| crystal | space group | system | functional | result |
|---|---|---|---|---|
| Zr2Ni3Si | P63/mmc | (11-22) surface, no spin | r²SCAN | γ_surf 2.07 J/m^2 |
| monoclinic LaAsP4 | P21/m | - | r²SCAN | shear modulus of elasticity 30 GPa; elastic modulus 77 GPa |